## Hf4Ti2C3Sb3 (space group C2/c)
r2SCAN meta-GGA results
mean Bader basin volume (Hf): 13.2 Å³
mean Bader basin volume (Ti): 10.1 Å³
mean Bader basin volume (C): 14.7 Å³
mean Bader basin volume (Sb): 27.2 Å³

## C₁₃H₁₁N₃O₂ (space group Cc)
r2SCAN+rVV10 results
mean Bader basin volume (C): 10.7 Å³
mean Bader basin volume (H): 5.9 Å³
mean Bader basin volume (O): 15.8 Å³
mean Bader basin volume (N): 11.3 Å³

## Hg₃(SO₄)₂(OH)₂·H₂O (space group C2/c)
r2SCAN+rVV10 results
mean Bader basin volume (Hg): 18.8 Å³
mean Bader basin volume (H): 1.6 Å³
mean Bader basin volume (S): 3.5 Å³
mean Bader basin volume (O): 13.9 Å³

## Br6 Hf1 In2 (space group R3̄)
r2SCAN+rVV10 results
mean Bader basin volume (In): 30.8 Å³
mean Bader basin volume (Hf): 12.4 Å³
mean Bader basin volume (Br): 34.9 Å³